DFT results

formula & symmetry & case & theory & remark & result \\
\hline
corundum-type Ga2O3 & - & zinc substitutional on gallium (Zn_Ga) & DD-RSH-CAM & the host's gap may be too wide; this method missed its lab check & (+/-) thermodynamic transition level above the valence band edge 1.71 eV; (+/-) thermodynamic transition level below the conduction band edge 4.19 eV \\
an isolated pair of neutral Cr and As atoms & - & lowest electronic state found, relative to the separate atoms & scalar-relativistic Hartree-Fock & not checked against measurements & V(r = 1.2 Å) 46.70 eV; V(r = 1.3 Å) 30.99 eV; V(r = 1.4 Å) 21.02 eV; V(r = 1.5 Å) 14.48 eV; V(r = 1.6 Å) 9.925 eV; V(r = 1.8 Å) 4.314 eV \\
gas-phase dissociative electron attachment e⁻ + Ta(SiMe3)Cl4 → TaCl4 + SiMe3⁻ & - & - & PBE0-D3(BJ)//ωB97X-D3(BJ) & not checked against measurements & 0 K thermochemical threshold energy 1.35 eV \\
hydroxylated rutile SnO2(110), with 4.7 terminal OH and 4.7 bridging OH per nm² & - & reaction O-H* + Sn(NMe2)4 → O-Sn(NMe2)3* + HNMe2 (first ligand exchange), 1.29 nm² cell & HSE06-D3(BJ)//r2SCAN+rVV10 & not checked against measurements; other bonds change too; sensitive to the slab's thickness & reaction energy after desorption of the gaseous product, relative to the separated reactants -1.14 eV; reaction energy excluding product desorption (separated reactants to adsorbed products) -1.86 eV; energy required to desorb the gaseous product 0.72 eV \\
Ti(N(CH3)2)2Cl2* + AlH2* → Ti(N(CH3)2)2Cl* + AlH2Cl* on the Al-terminated γ-TiAl(110) surface & - & - & RPBE//rev-vdW-DF2 & this method puts whole depositions too far uphill; a bond is so stretched that an adsorbate may be little more than its pieces & energy change of the surface reaction, each species adsorbed on its own -0.44 eV \\
antiparallel HfS2 homobilayer with an interlayer registry midway between AbC AcB and AbC BaC & - & sites labeled bottom to top, uppercase for anions and lowercase for cations & LDA & not checked against measurements & total energy relative to the AbC AcB stacking 10.53 meV per unit cell; interlayer distance between facing atomic planes 2.977 angstrom \\
monoclinic O2Zr & - & lithium substitutional on zirconium (Li_Zr), μ_tot(q = -2) = 1 μB, μ_tot(q = -3) = 0 μB & r2SCAN & one charge is never the lowest (negative U); such values missed their lab check & accepting-mode phonon energy ħΩ for charge state -2, along the -2/-3 configuration coordinate 34 meV; lattice relaxation energy in charge state -3, starting from the relaxed structure of charge state -2 1.25 eV; S (q = -3, from the q = -2 geometry) 25; accepting-mode phonon energy ħΩ for charge state -3, along the -2/-3 configuration coordinate 44 meV; spectral width of the emission at T = 0 K (e⁻ capture, initial q = -2) 0.61 eV \\
amorphous In-Zn oxide (In:Zn = 1:1) & - & O atom (neighbours Zn at 1.91 Å (which has 4 O), Zn at 1.93 Å (3 O), In at 2.19 Å (5 O), In at 2.41 Å (6 O); 3.43 Å from the defect) at an O vacancy (charge +2; the missing O was bonded to 2 In and 1 Zn; nearest metals In at 2.0 Å, In at 2.1 Å, Zn at 2.8 Å, Zn at 3.3 Å and Zn at 3.5 Å) & LAK on r2SCAN geometries & such values missed their lab check; a learned potential made the glass & ¹⁷O C_Q 2.62 MHz; quadrupolar asymmetry 0.34 \\
4H-CSi & - & scandium substitutional on silicon (Sc_Si), Si(k) site, total magnetization 1 μ_B (q = 0) and 0 μ_B (q = -1) & HISS & such barriers missed their lab check, and real ones can be far lower & hole capture barrier from Marcus theory (initial charge state -1) 0.02 eV \\
o-HfO2 & Pca21 & strontium substitutional on hafnium (Sr_Hf), under the most favourable growth conditions for the dopant, Δμ_Sr = -5.78 eV and Δμ_Hf = -9.15 eV relative to the elemental phases & r2SCAN with HSE06 band edges + a polaron self-interaction correction & not checked against measurements & formation energy (charge -1, Fermi level at VBM) 5.35 eV \\
Ge–H cleavage of Ge(GeH3)3-H by OH⁻ (germanium cluster model, aqueous) & - & 3 additional explicit water molecules, 1 M etchant, direct pathway without adduct formation & LC-ωPBE-D3(BJ)/SMD//B3LYP-D4 & this method missed its lab check; the change with temperature is unreliable; rough, as its top isn't a saddle; ωB97M-V's barriers for Ge and SiGe are far above those from measured etch rates & lg(k/s⁻¹) per bond from Eyring theory at 80 °C and c(etchant) = 1 mol/L -8.7 \\
a single Ru adatom on bare wurtzite ZnO(10-10) & - & - & HSE06//r2SCAN+rVV10 & the same calculation in r2SCAN+rVV10 missed its lab check on barriers; the adatom is metastable, as it's lower once it enters or rearranges the surface; it may sink or react before it hops; functionals disagree on its spin & surface migration energy by the hopping mechanism, easiest direction 0.157 eV; adatom migration barrier for hopping in the second most favorable direction 0.841 eV \\
clean rutile TiO2(110) & - & surface Ti atom (bonded to 5 O, and to N of the adsorbate; 0.9 Å below the adsorbate-free surface's top heavy atom) beside the adsorbed product of the step SiMe3(NMe2) → SiMe3* + NMe2*, 0.87 nm⁻² coverage & HSE06 ΔSCF on r2SCAN+rVV10 geometries & its lab check passed, but had no case like this; its calibration, in a metal, may not carry over; the product may have lower forms; less sure for a transition metal in a compound & Ti 2p3/2 binding energy (referenced to the vacuum level of the adsorbate-free surface, calibrated to one measured line) 463.27 eV \\
FSG (SiOF) with 7 at.% F (modeled as Si36F8O68) & - & one H2 molecule, passing through a ring of 7 Si and 7 O at one periodic cell's bottleneck, centred 2.06 Å from the nearest atom of the undisturbed structure, closest contact 2.37 Å between H of the gas and O of the glass & PBE0-D3(BJ) on r2SCAN+rVV10 geometries & not checked against measurements; the glass is a bond-switching model & permeation barrier (highest point on the lowest-barrier path through the glass, relative to the free gas) 0.23 eV; diffusion barrier (highest point on the lowest-barrier path through the glass, relative to the lowest-energy site) 0.37 eV \\
the gas-phase dissociative electron attachment e⁻ + AsHBr2 → AsHBr + Br⁻ & - & - & CCSD(T)//ωB97X-D3(BJ) & not checked against measurements & 0 K thermochemical threshold energy -0.74 eV \\
the gas-phase insertion MoOCl3 + SiH2 → MoO(SiH2Cl)Cl2 & - & - & ωB97M-V//ωB97X-D3(BJ) & - & Eckart tunneling correction factor for the highest transition state at 100 °C 1; Eckart tunneling correction factor for the highest transition state at 200 °C 1; Eckart tunneling correction factor for the highest transition state at 300 °C 1; Eckart tunneling correction factor for the highest transition state at 400 °C 1 \\
gas-phase ion-pair formation e⁻ + Ru(CO)2(CNMe) → Ru(CO)2⁺ + CNMe⁻ (as loosely held pieces) + e⁻ & - & CNMe: methyl isocyanide & PBE0-D3(BJ)//ωB97X-D3(BJ) & not checked against measurements & 0 K thermochemical threshold energy 9.72 eV \\
low-density non-crystalline InGaZnO4 (mass density 5.24 g/cm³) & - & In atom (bonded to 5 O; to 6 O without the defect; 2.05 Å from the defect) at an O vacancy (charge +2; the missing O was bonded to 2 In and 2 Zn; nearest metals In at 2.0 Å, Zn at 2.2 Å, Zn at 2.3 Å, Ga at 3.4 Å and Ga at 3.8 Å) & r2SCAN & such values missed their lab check, which had only other elements; a learned potential made the glass; includes a lasting rearrangement of the glass & QCC C_Q for In-115 313 MHz; quadrupolar asymmetry 0.61 \\
hydroxylated MgO(111), with 13.1 bridging OH per nm² & - & band of the symmetric Hf-Cl stretch of Cl bonded to Hf (mixed with the motion of the slab's own bonds; one mode per cell) at the reacting site after the step O-H* + HfCl4 → O-HfCl3* + HCl, 0.9 nm² cell & r2SCAN+rVV10 & not checked against measurements; the product may have lower forms; less sure, as it couples to atoms that were held & I_IR per cell (E ⊥ surface) 41 km/mol \\
Si on the Mo site at the coincidence interface between tetragonal MoSi2(110) and N-terminated TaN(0001) in the WC structure & - & substituting on the most open Mo site, one antisite atom per 0.71 nm², matched at 4:9 surface cells, rotated by 0.1°, TaN strained by 2.8% and 2.5% & r2SCAN & not checked against measurements; an idealized interface, with no sites tried inside the TaN & E_seg vs. substitutional solute in bulk MoSi2 (E_seg < 0: segregation favored) -4.17 eV \\
V_O near the orthorhombic Hf0.5Zr0.5O2(100)/amorphous SiO2 interface & - & 1.8 Å into the orthorhombic Hf0.5Zr0.5O2 from interface 1, total charge 0, reaction: the O vacancy + H2 → 2 H on its cations & HISS & one path at one site in one model; an end point may not be fully relaxed; the path dips below its end; not checked against measurements & relative energy of the final state (zero: separated neutral site and H2 gas molecule) -1.13 eV \\
amorphous indium gallium zinc oxide with an atomic ratio of In:Ga:Zn = 1:1:2 & - & O atom (neighbours Ga at 1.92 Å (which has 4 O), Ga at 1.99 Å (4 O), In at 2.10 Å (5 O), Zn at 2.32 Å (4 O); 3.8 Å from the defect) at an O vacancy (charge +2; the missing O was bonded to 2 Ga and 1 Zn; nearest metals Zn at 1.9 Å, Ga at 2.2 Å, Zn at 2.5 Å, Zn at 2.6 Å and Ga at 2.9 Å) & r2SCAN & such values missed their lab check; a learned potential made the glass; includes a lasting rearrangement of the glass & ¹⁷O C_Q 2.85 MHz; quadrupolar asymmetry 0.36 \\
Ti at the Rh/α-Al2O3 coincidence phase boundary, (111) plane of Rh against the Al-terminated (0001) plane of α-Al2O3 & - & lowest-energy site, one solute atom per 0.75 nm², 3:1 surface unit cell match, twist angle 30°, Al2O3 strain -2.2% and -2.2% & r2SCAN & an idealized interface, with no sites tried inside the Al2O3; the host has moments that may be an artifact & smallest Ti-Rh spacing around the Ti solute 2.60 angstrom; V_Vor(Ti solute) 13.3 Å3 \\
gaseous FeO(OH)2 & - & name: dihydroxooxoiron & B2GP-PLYP-D3(BJ)//ωB97X-D3(BJ) & spin-contaminated & spin-state splitting E_triplet − E_quintet (no ZPE) 0.33 eV \\